DFT results

Q: What does HSE06-D3(BJ)//r²SCAN+rVV10 give for imidazole adsorbed on amorphous SiO$_2$ with a methylated surface, used as a model of SiOCH, having 2.8 Si-CH$_3$ and 1.4 OH per square nanometer (surface cell area 1.45 nm²) (remark: not checked against measurements; one patch of a glass that a learned potential made; the slab may have a lower form)?
A: The molecular adsorption energy (negative if bound) is -1.13 eV.

Task: estimate the ωB97M-V//r²SCAN+rVV10 result for tetrakis(dimethylamido)hafnium adsorbed on a full inhibitor layer of benzenethiol (bound by PhSH + OH* → C6H5S* + H2O; 4.2 per nm²), less one molecule per cell, on amorphous HfO2 with 6.7 OH per nm² (1.19 nm² cell) (remark: not checked against measurements; one patch of a glass that a learned potential made).
Answer: molecular adsorption energy (negative if bound) -1.07 eV